Computed values

A Ga atom (bonded to 4 O; 2.69 Å from the defect) at interstitial H (charge -1; as a hydroxyl; nearest metals Ga at 2.4 Å, In at 2.7 Å, Ga at 2.7 Å, In at 2.9 Å and Ga at 3.2 Å) in amorphous InGaZnO4 (cooled at 3 K/ps) was studied in HSE06 on r2SCAN geometries (remark: such values missed their lab check; a learned potential made the glass; it may ionize in a larger cell; metals trap two of the electrons, and in HSE06 such forms are almost never as stable as charge +1), where its ⁷¹Ga quadrupole coupling C_Q (eQV_zz/h) equals 12.4 MHz.